Calculations on amorphous Fe64Co18B10Ta8 with r²SCAN (remark: a learned potential made the glass; this method failed its lab check) yield a vibrational contribution to the thermal conductivity at 300 K of 0.77 W/mK.

With r²SCAN+rVV10, we obtain for melt-quenched amorphous Zr0.58Ta0.36Ti0.06O2.18 (remark: a learned potential made the glass) an optical dielectric constant of 4.64 and a static dielectric constant of 22.1.

Calculations on Zn on Ti's site in amorphous TiO2 (mean over sites) with HSE (remark: this method failed its lab check; a learned potential made the glass) yield a (1-/0) charge transition level above the VBM of 2.39 eV, a (1-/0) charge transition level below the CBM of 1.85 eV, a (2-/1-) charge transition level above the VBM of 1.31 eV, a (2-/1-) charge transition level below the CBM of 2.93 eV, a (2-/0) charge transition level above the VBM of 1.85 eV and a (2-/0) charge transition level below the CBM of 2.39 eV.

With r²SCAN+rVV10, we obtain for melt-quenched amorphous Ge48Se23Te29 (remark: a learned potential made the glass; this method failed its lab check; its conductivities tend to be low) a κAF at 100 K of 0.167 W/mK, a κAF at 150 K of 0.176 W/mK, a κAF at 200 K of 0.180 W/mK, a κAF at 250 K of 0.182 W/mK, a κAF at 400 K of 0.184 W/mK and a κAF at 500 K of 0.184 W/mK.